Simulation summary

Calculations on Ir(001) (13.4 Å thick layer) with MEAM (force field) yield a surface energy per unit area of 2.9 J/m².

With PBE+D3, we obtain for GaAlNP(010) (Cm, #8) (3.5 Å thick layer) (remark: doubtful: it includes the strain energy of another functional's geometry) a surface energy per unit area of 0.8 J/m².

Calculations on the (100) surface of Na4PdPtAs4 (C2/m) (6.8 Å film) with MACE-MPA-0 (machine-learned potential) yield a surface energy per unit area of 0.3 J/m².

Calculations on the (100) surface of HfNiSi2 (Pmn21) (3.8 Å film) with r2SCAN (remark: doubtful: it includes the strain energy of another functional's geometry) yield a surface energy per unit area of 1.6 J/m².

Calculations on Na₅LiC₆(010) (Imm2, #44) (12.1 Å thick layer) with r2SCAN+D3(BJ)-ATM yield a surface energy per unit area of 0.5 J/m².

With LDA, we obtain for the (001) surface of InGaAlN3 (P21) (9.8 Å film) a surface energy per unit area of 2.2 J/m².

Calculations on Ni₂GeSi(001) (P2₁, #4) (9.4 Å thick layer) with PBE yield a surface energy per unit area of 0.7 J/m².

With SevenNet-0 (machine-learned potential), we obtain for Hf₂ZrC₃(101̄0) (P3̄m1, #164) (11.3 Å thick layer) a surface energy per unit area of 3.6 J/m².

With PBEsol, we obtain for wurtzite AlP(112̄0) (P6₃mc, #186) (3.9 Å thick layer) a surface energy per unit area of 0.8 J/m².

With revPBE, we obtain for TiW₄(0001) (R3̄m, #166) (13.8 Å thick layer) (remark: doubtful: it includes the strain energy of another functional's geometry) a surface energy per unit area of 3.3 J/m².

With r2SCAN+rVV10, we obtain for LaNi₂P₂(100) (I4/mmm, #139) (4.0 Å thick layer) (remark: doubtful: it includes the strain energy of another functional's geometry) a surface energy per unit area of 1.6 J/m².

With PBE, we obtain for MoCr₂Si₆(001) (C222, #21) (19.3 Å thick layer) (remark: doubtful) a surface energy per unit area of 1.9 J/m².

With PBEsol, we obtain for the (110) surface of thortveitite (Sc₂Si₂O₇) (10.3 Å thick layer) (remark: doubtful: it includes the strain energy of another functional's geometry) a surface energy per unit area of 1.1 J/m².

With PBE, we obtain for BaSrHfZrO₆(100) (I4̄, #82) (8.8 Å thick layer) a surface energy per unit area of 1.1 J/m².

Calculations on K2NiF4-type Sr₂CrO₄(001) (6.3 Å thick layer) with PBE (remark: doubtful: it includes the strain energy of another functional's geometry) yield a surface energy per unit area of 0.6 J/m².

Calculations on GeSnSTe(112̄0) (R3m, #160) (4.2 Å thick layer) with PBE yield a surface energy per unit area of 0.1 J/m².

With PBE, we obtain for the (010) surface of W2Si3Ge (Amm2) (6.9 Å film) (remark: doubtful: it includes the strain energy of another functional's geometry) a surface energy per unit area of 2.1 J/m².

Calculations on the (100) surface of PbCd4Se5 (Imm2) (6.6 Å film) with PET-MAD-S 1.6 (machine-learned potential) yield a surface energy per unit area of 0.3 J/m².

With r2SCAN, we obtain for WMo₂(010) (C2/m, #12) (4.4 Å thick layer) (remark: doubtful: it includes the strain energy of another functional's geometry) a surface energy per unit area of 3.1 J/m².

With PBEsol, we obtain for A-type Sc₂O₃(0001) (16.7 Å thick layer) a surface energy per unit area of 0.6 J/m².

Calculations on TiCoCuAl(110) (P4mm, #99) (9.9 Å thick layer) with PBEsol yield a surface energy per unit area of 1.9 J/m².

With WC, we obtain for B1 YAs(001) (5.7 Å thick layer) (remark: doubtful: it includes the strain energy of another functional's geometry) a surface energy per unit area of 0.8 J/m².

Calculations on double perovskite Sr₂ZnWO₆(010) (P2₁/c, #14) (11.4 Å thick layer) with PBE yield a surface energy per unit area of 1.0 J/m².

Calculations on HfCoNiSi₂(100) (I4̄m2, #119) (7.5 Å thick layer) with MACE-MPA-0 (machine-learned potential) yield a surface energy per unit area of 2.2 J/m².